Crystal & System & Theory & Remark & Result \\
\hline
solid Hf(C8H16NO)4 (C8H16NO has SMILES CC(C)N=C([O-])C(C)(C)C) & molecular crystal, space group Cc, 2 formula units per primitive cell, hypothetical packing copied from the Zr analogue & rev-vdW-DF2 & this method missed its lab check on differences between like compounds; melting and decomposition are ignored; this method overstates metal-organics' vapor pressures, on average over tenfold; this functional's sublimation energies depend on the pseudopotentials & log10 of the vapor pressure in Pa (25 °C) -9.7; log10 of the vapor pressure in Pa (200 °C) 0.5; log10 of the vapor pressure in Pa (250 °C) 2.2; log10 of the vapor pressure in Pa (300 °C) 3.5; sublimation temperature at a vapor pressure of 1 Torr 522 K \\
solid Fe(C14H15)(C5Me5) (C14H15 has SMILES Cc1c2c(c(C)[c-]3cccc13)CCC2) & molecular crystal, space group P-1, 2 formula units per primitive cell & PBE0-D4//rev-vdW-DF2 & the same calculation in rev-vdW-DF2 missed its lab check on differences between like compounds; melting and decomposition are ignored; this method overstates metal-organics' vapor pressures, on average over tenfold & log10 of the vapor pressure in Pa (25 °C) -2.0; log10 of the vapor pressure in Pa (125 °C) 2.9; log10 of the vapor pressure in Pa (175 °C) 4.5; log10 of the vapor pressure in Pa (225 °C) 5.7; sublimation temperature at a vapor pressure of 1 Torr 379 K \\
SeOF$_{2}$(s) & molecular crystal, space group Pca21, 4 formula units per primitive cell & r2SCAN-D4//rev-vdW-DF2 & the same calculation in rev-vdW-DF2 missed its lab check on differences between like compounds; melting and decomposition are ignored; the crystal's bond lengths may be wrong, to judge by measurements & log10 of the vapor pressure in Pa (-50 °C) -1.3; log10 of the vapor pressure in Pa (0 °C) 1.6; log10 of the vapor pressure in Pa (25 °C) 2.7; log10 of the vapor pressure in Pa (50 °C) 3.6; sublimation temperature at a vapor pressure of 1 Torr 285 K \\
solid Os(C7H7O)(C5H5) (C7H7O has SMILES CC([O-])=C1C=CC=C1) & molecular crystal, space group P21/c, 4 formula units per primitive cell, hypothetical packing copied from the Ru analogue & r2SCAN+rVV10//rev-vdW-DF2 & the same calculation in rev-vdW-DF2 missed its lab check on differences between like compounds; melting and decomposition are ignored & log10 of the vapor pressure in Pa (25 °C) -3.8; log10 of the vapor pressure in Pa (75 °C) -0.9; log10 of the vapor pressure in Pa (125 °C) 1.3; log10 of the vapor pressure in Pa (175 °C) 3.0; sublimation temperature at a vapor pressure of 1 Torr 421 K \\